First-principles data

Within DFT (r2SCAN), a substitutional indium impurity at the germanium site (site 3 of 5) in trigonal Ge5 Si1 (No. 164) (with 10% indium) (remark: doubtful) is found to have a net spin moment of the cell of 0.379 μB and a largest spin moment on one atom of 0.142 μB.

Within hybrid DFT (HSE06), a substitutional arsenic impurity at the selenium site (next to 3 Sb) in a sheet of Ge1 Sb2 Se4 (+2.4% in-plane biaxial strain, 6.25% As doping) (remark: doubtful) is found to have a net spin moment of the cell of 1 μB.

A neutral Ga vacancy (site 4 of 5) in Ga5Al3As8 (P3m1) (48-atom cell) was studied in DFT (PBE) (remark: doubtful: the moment doesn't fit the electron count, so bands are partly filled on this k-mesh), where its net spin moment of the cell equals 0.547 μB and its largest spin moment on one atom equals 0.053 μB.

A substitutional indium impurity at the silicon site in orthorhombic O3 Si1 Zn1 (No. 72) (with 25% indium) was studied in DFT (PBEsol), where its net spin moment of the cell equals 0.999 μB and its largest spin moment on one atom equals 0.205 μB.

A neutral V interstitial in tetragonal scheelite BiVO4 (I41/a) (24-atom cell) was studied in DFT (LDA), where its net spin moment of the cell equals 3 μB and its largest spin moment on one atom equals 1.050 μB.

A substitutional copper impurity at the platinum site in tetragonal Ge1 Pt2 Si1 Ti2 (No. 115) (1/8 substitution) was studied in DFT (PBEsol) (remark: doubtful: the moment doesn't fit the electron count, so bands are partly filled on this k-mesh), where its net spin moment of the cell equals 0.622 μB and its largest spin moment on one atom equals 0.074 μB.

Within PBE+D3(BJ), a neutral vacant indium site (site 2 of 2) in trigonal Ga2 In2 S1 Se3 (No. 156) (32-atom simulation cell) (remark: doubtful: the moment doesn't fit the electron count, so bands are partly filled on this k-mesh) is found to have a net spin moment of the cell of 0.556 μB and a largest spin moment on one atom of 0.025 μB.

A neutral vacant silicon site in trigonal ordered Ge₀.₇₅Si₀.₂₅ (No. 156) (36-atom simulation cell) was studied in DFT (LDA) (remark: doubtful), where its net spin moment of the cell equals 0.200 μB and its largest spin moment on one atom equals 0.041 μB.

Within DFT (r2SCAN), a substitutional indium impurity at the tin site (4-fold site) in tetragonal N4 Sn3 (No. 141) (1/12 substitution) is found to have a net spin moment of the cell of 0.993 μB and a largest spin moment on one atom of 0.107 μB.

Within DFT (PBE), a neutral vacant chlorine site (site 3 of 4) in monoclinic Ag1 Cl2 Na1 (No. 10) (24-atom simulation cell) (remark: doubtful: the moment doesn't fit the electron count, so bands are partly filled on this k-mesh) is found to have a net spin moment of the cell of 0.555 μB and a largest spin moment on one atom of 0.043 μB.

Within DFT (LDA), a substitutional fluorine impurity at the oxygen site (site 1 of 2) in tetragonal O8 Rb3 Ta1 (No. 121) (1/16 substitution) is found to have a net spin moment of the cell of 1 μB and a largest spin moment on one atom of 0.254 μB.

A neutral tellurium-on-bismuth antisite (next to 1 Se and 5 Te) in a sheet of Bi2 Sb2 Se1 Te5 (20-atom simulation cell) was studied in DFT (r2SCAN) (remark: doubtful), where its net spin moment of the cell equals 0.111 μB and its largest spin moment on one atom equals 0.033 μB.

A substitutional copper impurity at the cadmium site (site 2 of 2) in tetragonal Cd2 Mg1 Te4 Zn1 (No. 82) (1/8 substitution) was studied in DFT (PBE) (remark: doubtful), where its net spin moment of the cell equals 0.247 μB and its largest spin moment on one atom equals 0.063 μB.

Within MS2, a substitutional iodine impurity at the selenium site in hexagonal Cr1 Se2 (No. 194) (biaxial ε_∥ = +1% on (0001), 25% I) (remark: doubtful: the moment doesn't fit the electron count, so bands are partly filled on this k-mesh) is found to have a net spin moment of the cell of 4.748 μB and a largest spin moment on one atom of 2.502 μB.

Within DFT (PBE), a substitutional mercury impurity at the gallium site in orthorhombic Al2 Ga1 N3 (No. 36) (1/4 substitution) (remark: doubtful) is found to have a net spin moment of the cell of 0.498 μB and a largest spin moment on one atom of 0.129 μB.

Within DFT (PBEsol), a neutral vacant oxygen site (5-fold site) in post-perovskite CaIrO₃ (30-atom simulation cell) (remark: doubtful) is found to have a net spin moment of the cell of 0.003 μB, a largest spin moment on one atom of 0.001 μB and a spin polarisation near the Fermi level of -0.93 %.

A neutral vacant lead site in rock salt PbSe (32-atom simulation cell) was studied in hybrid DFT (HSE06) (remark: doubtful: differences from other cells or methods may come from unequal k-meshes, smearings or other settings), where its net spin moment of the cell equals 2 μB and its largest spin moment on one atom equals 0.091 μB.

A neutral vacant titanium site in cubic Ba2 O6 Ti1 Zr1 (No. 225) (40-atom simulation cell) was studied in revPBE (remark: doubtful: the moment doesn't fit the electron count, so bands are partly filled on this k-mesh), where its net spin moment of the cell equals 3.333 μB and its largest spin moment on one atom equals 0.429 μB.

A neutral vacant zinc site in a sheet of Cl6 Ge1 Zn1 (32-atom simulation cell) was studied in DFT (PBE), where its net spin moment of the cell equals 2 μB and its largest spin moment on one atom equals 0.114 μB.

A neutral vacant selenium site (site 3 of 5) in monoclinic Pb5 Se8 Sn3 (No. 10) (32-atom simulation cell) was studied in HSEsol (remark: doubtful), where its net spin moment of the cell equals 0.000 μB.

A neutral vacant phosphorus site in monoclinic Ni1 P1 S3 (No. 12) (30-atom simulation cell) was studied in DFT (LDA) (remark: doubtful: the moment doesn't fit the electron count, so bands are partly filled on this k-mesh), where its net spin moment of the cell equals 2.743 μB and its largest spin moment on one atom equals 0.564 μB.

Within DFT (PBEsol), a neutral O vacancy (4-fold site) in β-Mn2V2O7 (C2/m) (33-atom cell) is found to have a net spin moment of the cell of 32 μB and a largest spin moment on one atom of 4.640 μB.

A substitutional nitrogen impurity at the oxygen site in quartz (SiO₂) (No. 154) (with 16.7% nitrogen) was studied in DFT (LDA), where its net spin moment of the cell equals 1 μB and its largest spin moment on one atom equals 0.866 μB.

A neutral vacant bismuth site in rhombohedral BiFeO₃ (No. 161) (30-atom simulation cell) was studied in DFT (PBE), where its net spin moment of the cell equals 1 μB and its largest spin moment on one atom equals 3.441 μB.